Simulation summary

galena (lead(II) sulfide) (Fm-3m), O_{S} center by HSE06 → minimum O–Pb interatomic distance in charge state 0 2.30 Å, O dopant offset from the lattice site at q = 0 0.74 Å